rock-salt indium monoselenide by PBE+D3(BJ) => longitudinal speed of sound in a polycrystal 3.490 km/s, transverse speed of sound in a polycrystal 1.620 km/s, elastic Debye temperature 186.0 K [observed: InSe (hexagonal): Debye temperature = 190 K]
β-mercury sulfide, at the lattice parameters of CdS by r²SCAN => longitudinal speed of sound in a polycrystal 3.326 km/s, transverse speed of sound in a polycrystal 1.215 km/s, elastic Debye temperature 139.9 K [observed: unstrained HgS (cinnabar, P3121): longitudinal speed of sound = 2.4 km/s, transverse speed of sound = 1.27 km/s; unstrained HgS (phase not stated): Debye temperature = 152 K (calorimetric, extrapolated to 0 K)]